According to r2SCAN, a neutral In-on-Al antisite in In₃AlAs₄ [P3m1] (32 atoms/cell) has a mean outward shift of the defect site's first shell of neighbours of 0.124 Å and a largest shift of a host atom of 0.144 Å.
At the HISS level, Ta₂SnO₆ [C2/m] shows a calculated band gap of 3.8 eV.
According to PBEsol, the (010) surface of K2PbSn2Se4 [C2/m] (8.3 Å film) has a surface energy of 0.3 J/m2.
At the optPBE-vdW level, ScAgGa [P6₃/mmc] shows a density of states within about 0.4 eV of the Fermi level of 0.705 states/eV per atom.
At the PBEsol level, the (11-20) surface of Al2B3P4As [R3m] (6.9 Å film) shows a surface energy of 0.9 J/m2.
At the PBEsol level, Rb₂Li₂Zn₂Te₃S [C2] (remark: doubtful: it relaxed to a cell whose proportions differ from the given one's by over 8%) shows a hole mass (harmonic mean over directions) of 0.691 m_e and an energy of mixing from RbLiZnTe2 and RbLiZnS2 in the I-4m2 structure of 18.87 meV/atom.
At the rVV10 level, In₃Ga₂₁Te₁₀Br₂S₁₂ [P31m] (middle impurity pair) shows an interaction energy of the pair (negative for attraction) of 0.166 eV.
At the r2SCAN level, a neutral As-on-P antisite in In4PAs3 [Pmn21] (32-atom cell, from the pure elements) shows a formation energy of 0.0 eV.
At the r2SCAN level, the (001) surface of CrRh2 [I41/amd] (11.3 Å film) (remark: doubtful) shows a net magnetic moment of 0.7 μB/atom.
According to MACE-MPA-0 (machine-learned potential), K₅PtAuO₂ [P4/mmm] has a shear modulus (Hill average) of 10.75 GPa, a Young's modulus (Hill average) of 27.31 GPa, an elastic constant C11 of 34.10 GPa, an elastic constant C12 of 6.68 GPa, an elastic constant C13 of 10.22 GPa and an elastic constant C33 of 64.74 GPa.
According to r2SCAN, Mn₂Fe₅ (100) [P-1] (8.7 Å thick film) has a mean distance to the nearest neighbour of 2.495 Å, a distance between the film's outermost nuclei of 8.616 Å and a shortest distance between two atoms of 2.413 Å.
At the WC level, the (10-10) surface of Y2SnC [P63/mmc] (9.3 Å film) (remark: doubtful: it includes the strain energy of another functional's geometry) shows a surface energy of 1.5 J/m2.
According to LDA, Al substituting for Ga in Y3GaN [R-3m] (1 in 7) has a density of states within about 0.4 eV of the Fermi level of 0.370 states/eV per atom.
According to PBEsol, a neutral Pd self-interstitial in Y₂PdAu₃Ga₄ [P-4m2] (30 atoms per supercell, pure elements as reference) has a formation energy of 0.6 eV.
According to rVV10, the (110) surface of Mg3RhAg2 [P4/mmm] (11.2 Å film) has a density of states within about 0.2 eV of the Fermi level of 0.383 states/eV per atom.
At the r2SCAN level, Rh₂PdZn₃ [P4/mmm] shows a volume of 13 Å³/atom.